Computed values

initially bare TiN(100), with N replaced by O at 2.8 per nm², recoil ejection of Ti from the surface, 0 K, 0.71 nm² cell, one trajectory: Ti kicked outward along the normal with 8.224 eV, 3 Ti-N and 2 Ti-O bonds to the surface, 0.22 Å below the topmost atom; r²SCAN molecular dynamics; attractive force drawing Ti back to the surface after 108.16 fs 0.41 eV/Å; attractive force drawing Ti back to the surface after 136.23 fs 0.30 eV/Å; attractive force drawing Ti back to the surface after 167.1 fs 0.07 eV/Å